{"formula": "Ti2CAs", "sg": "P6_3/mmc", "xc": "Meep, on r2SCAN", "photomask dense-line image contrast [%]": 94.2, "reticle-induced offset in best focus between two pitches [nm]": 7.9}
{"formula": "Li5ZnTl", "sg": "R3m", "xc": "r2SCAN", "atomic volume [A^3/atom]": 17.2}